{"formula": "polar orthorhombic (Pca21) HfO2 with Ba on 3.12% of the cation sites and compensating vacancies on 1.56% of the O sites", "case": "(001) film at -2% biaxial strain, one quasi-random Hf31BaO63 cell, single domain, axis 1 the long one and 3 along the polarization as counted from fluorite", "xc": "DFT-PBEsol", "remark": "not checked against measurements", "stiffness coefficient C11 [GPa]": 432, "stiffness coefficient C22 [GPa]": 367, "stiffness coefficient C33 [GPa]": 391, "stiffness coefficient C23 [GPa]": 137, "stiffness coefficient C13 [GPa]": 136, "stiffness coefficient C12 [GPa]": 184}